{"compound": "dissociation of adsorbed cyclo[C(CH₂CH₃)CH₂CH₂CH₂CH₂] into cyclo[C(CH₂CH₃)CH₂CH₂CH₂CH]* and H* on Al/Ir-terminated IrAl(110)", "method": "harmonic transition-state theory on RPBE//rev-vdW-DF2", "log10 of the forward rate constant in s⁻¹ (200 °C)": 7.9, "log10 of the forward rate constant in s⁻¹ (300 °C)": 8.8, "log10 of the forward rate constant in s⁻¹ (400 °C)": 9.5, "log10 of the backward rate constant in s⁻¹ (300 °C, per site at unit coverages)": 1.3}
{"compound": "single gas-phase pair of neutral C and Te atoms", "system": "lowest electronic state found, head-on collision, vs. center-of-mass energy", "method": "scalar-relativistic r²SCAN", "remark": "not checked against measurements", "distance of closest approach (at 1 eV) [Å]": 1.470, "distance of closest approach (at 3 eV) [Å]": 1.424, "distance of closest approach (at 10 eV) [Å]": 1.312, "distance of closest approach (at 30 eV) [Å]": 1.141, "distance of closest approach (at 100 eV) [Å]": 0.884, "distance of closest approach (at 300 eV) [Å]": 0.649}
{"compound": "α-cristobalite SiO2(101) with 4.9 single silanols per nm²", "system": "reaction O-HfI3* + NH3 → O-HfI2(NH2)* + HI (co-reactant's ligand exchange; following O-H* + HfI4 → O-HfI3* + HI; the grafted Hf is bonded to one O and one OH of the surface), 1.63 nm² cell", "method": "r²SCAN+rVV10", "Bader charge of the reacting O atom at the transition state [e]": -1.48, "Bader charge of the reacting Hf atom at the transition state [e]": 2.44, "Bader charge of the reacting I atom at the transition state [e]": -0.21, "Bader charge of the reacting N atom at the transition state [e]": -1.31}
{"compound": "Si-site Ti at the (131) twin boundary in the C54 phase of TiSi₂", "system": "one antisite atom per 0.73 nm², with a the shortest axis and c the longest", "method": "PBEsol", "remark": "not checked against measurements", "segregation energy from a substitutional site in bulk TiSi2 (negative if bound) (most stable site) [eV]": -0.97}
{"compound": "Ti on W's site beside O on Se's site in free-standing monolayer 2H-WSe2", "method": "rev-vdW-DF2", "remark": "not checked against measurements", "formation energy when neutral (from hcp Ti, O2 gas, bcc W and solid Se) [eV]": -2.87}
{"compound": "amorphous In-Ga-Zn oxide (In:Ga:Zn = 2:1:1)", "system": "O atom (bonded to 1 In, 1 Ga and 1 Zn; 3.50 Å from the defect) at interstitial H (charge +1; as a hydroxyl; nearest metals Zn at 2.4 Å, Ga at 2.5 Å, In at 2.6 Å, In at 2.7 Å and In at 2.7 Å)", "method": "r²SCAN", "remark": "not checked against measurements; a learned potential made the glass; without the cell's charged background, about 0.2 eV higher per unit of positive charge; with the core hole its sign may differ", "initial-state O 1s binding-energy shift (relative to its element's mean in the defect-free film) [eV]": -0.18, "initial-state O 1s binding-energy shift (relative to the same atom without the defect) [eV]": 0.03}
{"compound": "TaH₂* + H* → TaH* + H₂* on Si-terminated TaSi₂(101̄2)", "method": "harmonic transition-state theory on RPBE//rev-vdW-DF2", "remark": "the surface itself rearranges", "log10 of the forward rate constant in s⁻¹ (200 °C, per site at unit coverages)": 5.1, "log10 of the forward rate constant in s⁻¹ (300 °C, per site at unit coverages)": 6.7, "log10 of the forward rate constant in s⁻¹ (400 °C, per site at unit coverages)": 7.8, "log10 of the backward rate constant in s⁻¹ (300 °C, per site at unit coverages)": 8.5}
{"compound": "TiC", "space_group": "Fm-3m", "system": "slip by 1/2[110] on (001)", "method": "LDA on r²SCAN geometries", "remark": "not checked against measurements", "unstable stacking fault energy (relaxed only along the normal) [mJ/m²]": 3337}
{"compound": "amorphous oxide with a metal composition of In:Ga:Zn = 3:1:2", "system": "In atom (with a share of the trapped electrons; neighbours O at 2.11, 2.22, 2.23 and 2.41 Å; nearest metal In at 2.84 Å; 5.45 Å from the defect) at interstitial H (charge -1; as a hydroxyl; nearest metals Ga at 2.4 Å, In at 2.6 Å, Zn at 2.7 Å, In at 2.7 Å and In at 2.9 Å)", "method": "HSE06 ΔSCF on r²SCAN geometries", "remark": "not checked against measurements; a learned potential made the glass; metals trap two of the electrons, and in HSE06 such forms are almost never as stable as charge +1; includes a lasting rearrangement of the glass; without the cell's charged background, about 0.2 eV higher per unit of positive charge", "core-level In 3d binding-energy shift (relative to its element's mean in the defect-free film) [eV]": -0.08}
{"compound": "H-Si(111) surface", "system": "reaction SiH3(g) + H* → SiH4(g) (abstraction by a radical) at a surface Si atom, simulation cell of area 1.15 nm²", "method": "rev-vdW-DF2//r²SCAN+rVV10", "remark": "r2SCAN+rVV10 missed its lab check on barriers; no saddle was found", "overall barrier (largest rise from any state to a later one, desorption included) [eV]": 0.17}
{"compound": "InGaZnO₄ in the amorphous phase", "system": "Zn atom (bonded to 5 O; 3.04 Å from the defect) at an O vacancy holding one H (charge +1; as H on metal; the missing O was bonded to 2 In and 1 Zn; nearest metals In at 2.1 Å, In at 2.1 Å, Zn at 2.3 Å, Ga at 2.9 Å and Zn at 3.1 Å)", "method": "HSE06 on r²SCAN geometries", "remark": "such values missed their lab check; a learned potential made the glass; the structure isn't a minimum in HSE06", "quadrupole coupling C_Q of ⁶⁷Zn [MHz]": 21.8}
{"compound": "gaseous C7H5O2 (SMILES [O]C(=O)c1ccccc1)", "method": "ωB97M-V//ωB97X-D3(BJ)", "remark": "not checked against measurements", "adiabatic electron affinity [eV]": 3.58}